Calculated properties

When the (101) surface of SrFe2As2 (space group I4/mmm) (11.3 Å film) is calculated with DFT (r2SCAN) (remark: doubtful), the vacuum work function is 4.36 eV. When hexagonal CrSn2 (space group P6222) is calculated with DFT (PBE), the near-Fermi-level density of states (DOS, window half-width ≈ 0.2 eV) is 0.658 states/eV per atom, the spin polarization around the Fermi energy is 1.86 % and the maximum local spin moment is 2.824 μB. We ran DFT (PBEsol) on a neutral Si vacancy (V_Si) (site 5 of 7) in triclinic ordered Sn0.0625Si0.4375Ge0.5 (space group P1) (32-atom host supercell, chemical potentials taken from the elemental phases) (remark: doubtful: it includes the strain energy of another functional's geometry) and found that its E_form is 2.38 eV. When the (100) surface of FeCoB2 (space group Pmn21) (9.0 Å film) is calculated with DFT (PBE), the vacuum work function is 5.01 eV. We ran PW91 on a (110)-oriented film of AlN (film thickness ~11 Å) and found that its computed minimum vertical band gap is 2.701 eV. We ran DFT (PBE) on monoclinic ordered Pt2Ge0.5Si0.5 (space group C2/m) and found that its unit cell dimension a is 7.379 Å, its cell parameter along the b axis is 3.971 Å, its unit-cell parameter c is 7.400 Å, its ρ_calc is 14.80 g cm⁻³, its mean nearest-neighbour distance is 2.486 Å and its angle between the a and c axes of the conventional cell is 114.3 degrees. We ran SevenNet-0+D3(BJ) (machine-learned potential) on a 2D sheet of orthorhombic PbSn3O4 (space group Amm2) (1-layer) (remark: doubtful: it relaxed to a cell whose proportions differ from the given one's by over 8%) and found that its heat of formation is -1.25 eV/atom. We ran DFT (PBE) on Te substituting for Cl in Na2HCl (space group R-3m) (under -0.8% of biaxial strain in the (0001) plane ({111} on the underlying cubic axes), 1 in 7) and found that its net μ_spin per cell is 1 μB and its maximum local spin moment is 0.786 μB. We ran HSE06@PBE on monoclinic W2MoS4Se2 (space group Cm) and found that its computed largest Eg near the Fermi energy is 1.277 eV and its computed highest occupied to lowest unoccupied eigenvalue gap is 1.277 eV. We ran HSEsol on a sheet of SnO (space group Pmn21) (1 layer) and found that its ionization potential is 6.09 eV. As measured, SnO (P4/nmm) has an ionisation energy of 4.65 eV (film, p-type, measured in air, photoelectron spectroscopy in air). When the rhombohedral InAlZnO4 (11-20) surface (space group R3m) (4.9 Å thick film) is calculated with HSEsol, the computed minimum vertical band gap is 2.678 eV. When a 2D sheet of monoclinic SnGeSeTe (space group Pm) (1-layer) is calculated with DFT (PBE) (remark: doubtful), the electron affinity (EA) is 4.11 eV.